| Crystal | Symmetry | Case | Functional | Remark | Defect formation energy [eV] |
|---|---|---|---|---|---|
| In2STe2 | Cm | V(S)^× defect, supercell size: 35 atoms, reference: pure elements | GGA-PBEsol | - | 1.12 |
| Hf5Fe2Au | I4/mcm | neutral Hf vacancy (14-fold site), 32-atom cell, from the pure elements | HSE | doubtful: it includes the strain energy of another functional's geometry | 1.91 |
| Ti3TaN | Pm-3m | V(Ta)^× defect, supercell size: 40 atoms, reference: pure elements | WC | doubtful: it includes the strain energy of another functional's geometry | 2.16 |
| pyrochlore iridate Lu2Ir2O7 | - | V(O)^× defect (next to 2 Ir), supercell size: 44 atoms, reference: pure elements | r2SCAN+rVV10 | - | 3.72 |
| CdZn3S3Te | Cm | Te(i)^× defect, supercell size: 32 atoms, reference: pure elements | LDA | doubtful: it includes the strain energy of another functional's geometry | 1.55 |
| ordered Ge0.625Si0.375 | Amm2 | Si(i)^× defect, Ge-rich case, periodic cell with 48 atoms | vdW-DF3-opt2 | doubtful: it includes the strain energy of another functional's geometry | 3.63 |
| VW2B2 | P4/mbm | H(i)^× defect, supercell size: 30 atoms, reference: pure elements | GGA-PBEsol | - | 0.70 |
| In5GaAs2Sb4 | P1 | Ga(Sb)^× defect (site 4 of 4), supercell size: 36 atoms, reference: pure elements | PET-MAD-S 1.6 (machine-learned potential) | - | 1.26 |
| HgZn2Te3 | Cm | neutral Te-on-Hg antisite, 30-atom cell, from the pure elements | HSE | doubtful: it includes the strain energy of another functional's geometry | 2.18 |
| YGa2AlN4 | Pmm2 | neutral Al-on-Y antisite, 32-atom cell, from the pure elements | BLYP | doubtful: it includes the strain energy of another functional's geometry | -0.87 |
| Ti3TaWC5 | R3m | V(Ti)^× defect (site 2 of 3), supercell size: 40 atoms, reference: pure elements | HSE | doubtful: it includes the strain energy of another functional's geometry | 8.01 |
| Ni4ZnO5 | C2/m | V(O)^× defect (next to 4 Ni and 2 Zn), supercell size: 30 atoms, reference: pure elements | GGA-PBEsol | not the ground state; doubtful | 1.61 |
| Ca2Pt4GaSn3 | P-4m2 | neutral H interstitial, 30-atom cell, from the pure elements | PET-OMat-S (machine-learned potential) | - | 0.11 |
| In2Ga2Al3N7 | Cm | neutral Ga-on-Al antisite (site 1 of 3), 28-atom cell, from the pure elements | LAK | doubtful: it includes the strain energy of another functional's geometry | 1.95 |
| Mg2NiAg | Fm-3m | V(Mg)^× defect, supercell size: 32 atoms, reference: pure elements | GGA-PBEsol | - | 2.13 |
| Y2CoNi3Ga4 | P-4m2 | V(Ga)^× defect (site 1 of 3), supercell size: 30 atoms, reference: pure elements | LDA | doubtful: it includes the strain energy of another functional's geometry | 2.21 |
| Sc3PdAg2 | P4/mmm | V(Pd)^× defect, supercell size: 24 atoms, reference: pure elements | HSE | doubtful: it includes the strain energy of another functional's geometry | 2.77 |
| K2NaBi | P63/mmc | neutral K vacancy, 32-atom cell, from the pure elements | GGA-PBEsol | - | 1.19 |
| Ba3NbCr2O9 | P-3m1 | V(Ba)^× defect (site 2 of 2), supercell size: 30 atoms, reference: pure elements | GGA-PBEsol | - | 6.66 |
| MgRuAs | Pnma | neutral O interstitial, 24-atom cell, from the pure elements | r²SCAN | - | -1.75 |
| La6SnO12 | R-3 | La(i)^× defect, supercell size: 38 atoms, reference: pure elements | LDA | doubtful: it includes the strain energy of another functional's geometry | -8.42 |
| Rb2OsF2Cl4 | C2/m | V(Cl)^× defect, supercell size: 36 atoms, reference: pure elements | HSE | doubtful: it includes the strain energy of another functional's geometry | 2.84 |
| HfZrMoZn | F-43m | neutral Mo vacancy, 32-atom cell, from the pure elements | r²SCAN | - | 0.79 |
| CsCl-type YbIn | - | Xe(i)^× defect, supercell size: 32 atoms, reference: pure elements | r²SCAN | doubtful | 6.76 |
| RbNaPtAs2 | C2/c | neutral As interstitial, 30-atom cell, from the pure elements | r2SCAN+D3(BJ) | - | 1.01 |
| Zr2PtGa3 | P63/mmc | neutral Ga vacancy, 36-atom cell, from the pure elements | MACE-MPA-0 (machine-learned potential) | - | 1.57 |
| ordered In0.875Ga0.125Se | P3m1 | Ga(i)^× defect, supercell size: 48 atoms, reference: pure elements | rVV10 | - | 0.99 |
| ZrMoSi4C6 | Pmm2 | neutral Zr vacancy, 48-atom cell, from the pure elements | r²SCAN | - | 2.93 |
| In2Ga3As3Sb2 | I-4m2 | neutral Ga-on-In antisite, 30-atom cell, from the pure elements | r²SCAN | - | -0.04 |
| ordered Ge0.75Si0.25 | R-3 | V(Ge)^× defect, Si-rich case, periodic cell with 64 atoms | LDA | doubtful: it includes the strain energy of another functional's geometry | 1.62 |
| Ta3Mn | Pm-3n | Mn(Ta)^× defect, Mn-rich case, periodic cell with 32 atoms | AM05 | doubtful: it includes the strain energy of another functional's geometry | 0.32 |
| PdAl3 | Pnma | V(Pd)^× defect, Pd-rich case, periodic cell with 32 atoms | HSE | doubtful: it includes the strain energy of another functional's geometry | 3.01 |